DFT results

Calculations on monoclinic SnTi5(001) surface [P2_1/m] with r²SCAN yield an E_surf of 1.5 J/m^2. Calculations on orthorhombic Ba3OSb2(130) surface [Pbam] with r²SCAN (remark: may be polar) yield an E_surf of 0.6 J/m^2. Calculations on tetragonal CGa2Ti6 [P4/mmm] with r²SCAN yield a maximum on-site magnetic moment of 0.71 Bohr magnetons, a μ_0M_s of 0.00 T, a modulus of the electron spin polarization P(EF) of 0.00 % and a lowest energy among non-FM spin configurations, referenced to FM of -25 meV per magnetic atom. With r²SCAN, we obtain for tetragonal BeTa2(100) surface [I4/mcm] an E_surf of 3.0 J/m^2. Calculations on Sr(OH)2 [Pnma] with r²SCAN yield a V/N of 12 A^3/atom. Calculations on the (101) surface of K2CaBr4 [Pbam] with r²SCAN yield an E_surf of 0.2 J/m^2. Calculations on La3CuSiS7 [P63] with HSE06 yield a calculated bandgap energy of 2.7 eV. Calculations on monoclinic HfO4W [C2/m] with the RPA on formation and cohesion (on r²SCAN's orbitals) yield a RPA-calculated E_form of -2.75 eV/atom and a cohesive energy E_coh from ACFDT-RPA of 6.85 eV/atom. With the RPA on formation and cohesion (on r²SCAN's orbitals), we obtain for orthorhombic strontium dioxide [Immm] a cohesive energy E_coh from ACFDT-RPA of 4.30 eV/atom and a RPA-calculated E_form of -2.16 eV/atom. Experiment gives SrO2 (tetragonal, I4/mmm) a formation enthalpy of -633.5 kJ/mol (298 K). Calculations on hexagonal HfMn6Sn6(10-11) surface [P6/mmm] with r²SCAN yield an E_surf of 0.9 J/m^2. With r²SCAN, we obtain for monoclinic Li3Ni4O8Sb(100) surface [C2/m] (remark: may be polar) an E_surf of 1.1 J/m^2. Calculations on hexagonal tantalum digermanide [P6_222] with PBEsol yield a formation energy per atom of -0.3 eV/atom. Calculations on monoclinic Au5Pd2(100) surface [C2/c] with r²SCAN yield an E_vac − EF of 5.1 eV. Calculations on triclinic O4WZr(1-11) surface [P-1] with r²SCAN yield an E_surf of 1.3 J/m^2. Calculations on monoclinic O7P4Se [P2_1/c] with HSE06+D3 yield a formation energy per atom of -1.6 eV/atom. Calculations on orthorhombic As2BaCaMg(001) surface [Cmc2_1] with r²SCAN+rVV10 (remark: may be polar) yield an E_surf of 0.8 J/m^2. With HSE06, we obtain for SrLa2Te4 [I-42d] a V/N of 33 A^3/atom. Calculations on tetragonal B4Co4ThY [P4/mmm] with r²SCAN yield a formation energy per atom of -0.5 eV/atom. Calculations on tetragonal MoO4Zr [I4_1/amd] with spin-polarised G0W0@HSE06 yield an E(lowest unoccupied d) − E_CBM (G₀W₀/HSE06) of 0.00 eV. Calculations on tetragonal CaLi2Se4Si(100) surface [I-42m] with r²SCAN+rVV10 yield an E_surf of 0.4 J/m^2. With r²SCAN, we obtain for ZrMn4P2 [P42/mnm] a volumetric mass density of 6.71 g cm⁻³, an E_compound − E_competing phases of 39 meV per atom, a cohesive energy Ec of 4.31 eV/atom and a total DOS at the Fermi energy of 0.67 per eV per atom. With HSE06, we obtain for monoclinic nickelous oxalate [P2_1/c] a Heyd–Scuseria–Ernzerhof (HSE06) bulk modulus B of 58 GPa, a modulus of rigidity from HSE06 of 42 GPa and a Young's modulus calculated with HSE06 of 101 GPa. With r²SCAN+rVV10, we obtain for monoclinic NaO3PbRb [P2_1/m] a volumetric mass density of 6.14 g cm⁻³, an E_compound − E_competing phases of 73 meV per atom and a cohesive energy Ec of 3.65 eV/atom. Calculations on cubic MoTa [Pm-3m] with r²SCAN yield a compression modulus of 241 GPa.